Computed values

## Mo5 Nb1 W4 (P4/mmm)
DFT-r2SCAN results
remark: doubtful
density of states within about 0.2 eV of the Fermi energy: 0.579 states/eV per atom

## Ag1 Sc4 Zr1 (P4/mmm), +1.6% isotropic strain within the (001) plane
DFT-PBEsol results
density of states within about 0.2 eV of the Fermi energy: 1.478 states/eV per atom
elastic strain energy: 2.428 meV/atom
mean biaxial stress (tension positive): 1.190 GPa

## MoW2Se3Te3 (P3m1), at 1 GPa
rev-vdW-DF2 results
density of states within about 0.2 eV of the Fermi energy: 0.363 states/eV per atom

## Al1 Ta4 W5 (P4/mmm)
MS1 results
density of states within about 0.2 eV of the Fermi energy: 0.714 states/eV per atom